First-principles data

When the reaction MoCl5 → MoCl4* + Cl* at a full inhibitor layer of (dimethylamino)trimethylsilane (bound by SiMe3(NMe2) → SiC3H9* + C2H6N*; 0.7 per nm²) on dried non-crystalline SiO$_2$ featuring exposed, strained Si sites and free OH groups at an areal density of 1.4 nm⁻² (1.45 nm² surface unit cell) is calculated with optB88-vdW//r2SCAN+rVV10 (remark: not checked against measurements; one patch of a glass that a learned potential made; the slab has a lower form), the transition-state energy (relative to the separated reactants) is 0.00 eV, the activation barrier (from the adsorbed state) is 1.13 eV and the reaction energy (from the separated reactants to the adsorbed products) is -1.27 eV.